CdHg2MgTe4 (P-42m) by r2SCAN meta-GGA -> mh* (harmonic average over directions) 0.165 m0